Calculated properties

HSE06 predicts that the (11-20) surface of CaLaPd4Ga2 (P-6m2) (10.9 Å film) has a vacuum work function of 3.53 eV.

PBEsol+DMFT gives a (100)-oriented Tb₂Pd₂In surface (P4/mbm) (film 3.8 angstroms in thickness) a largest long-lived d-shell local moment in the paramagnetic state of 0.000 Bohr magnetons, a largest instantaneous d-shell magnetic moment of 0.765 Bohr magnetons and a mass enhancement m*/m of 1.005.

HSE06 gives a niobium substitutional on vanadium (Nb_V) (3-fold site) in Ba₃V₂O₃S₄ (P6₃) (1 of 4 replaced) a cell spin magnetic moment of 3.999 Bohr magnetons and a largest local spin magnetic moment μ_spin of 1.875 Bohr magnetons.

HSE06 predicts that Pt4Ag2Se3S3 (P3m1) has a directionally averaged hole effective mass (harmonic mean) of 0.907 m_e and a formation energy referenced to the P3̄m1 phases of Pt₂AgSe₃ and Pt₂AgS₃ of 9.298 meV atom⁻¹.

LDA predicts that Sc₃Ti₅N₈ (R3̄m) has an average DOS within approximately ±0.4 eV of the Fermi level of 0.348 states/eV per atom.

r2SCAN predicts that a slab cut parallel to the (010) plane of Mg₂PtAg₃O₆ (thickness ≈ 14 Å, indexed as {11-20} in the underlying hexagonal cell) has a vacuum work function of 4.99 eV.

PBEsol predicts that a cadmium substitutional on gallium (Cd_Ga) (site 1 of 4) in ordered Ga₀.₈Al₀.₂P₀.₆As₀.₄ (R3m) (1 of 16 replaced) (remark: doubtful: the moment doesn't fit the electron count, so bands are partly filled on this k-mesh) has a cell spin magnetic moment of 0.556 Bohr magnetons and a largest local spin magnetic moment μ_spin of 0.084 Bohr magnetons.

LDA gives a (112̄0)-oriented MgCuS₂ surface (P3m1) (film 3.8 angstroms in thickness) a vacuum work function of 5.80 eV.

MACE-MPA-0 (machine-learned potential) gives SrMg3Cu (P21/m) (remark: without LO-TO splitting) a highest optical phonon frequency at Γ of 240 cm⁻¹.

optPBE-vdW predicts that FeAs4 (C2/m) has a volume of 19.0 Å^3/atom.

HSE06 gives a slab cut parallel to the (001) plane of Fe₅Ni₆Ge (≈10-Å-thick layer with the outermost Fe substituted by Co, indices in the ordered crystal's lattice basis) a vacuum work function of 4.30 eV.

vdW-DF predicts that Li substituting for Ni (site 3 of 4) in Ti2Co3Ni4Al5 (P4mm) (12.5% Li) has an average DOS within approximately ±0.4 eV of the Fermi level of 0.675 states/eV per atom.